Simulation summary

crystal, space group, case, theory, theoretical bandgap energy [eV], observed
triclinic C3H5NSe2, #2, lattice fixed to that of C3H5NS2, HSE06+D3(BJ), 3.03, -
PdIn, Pm-3m, +1.2% biaxial strain in the (110) plane, r²SCAN, 0.00, "unstrained PdIn (B2, Pm-3m): band gap 0 eV (a metal, no gap)"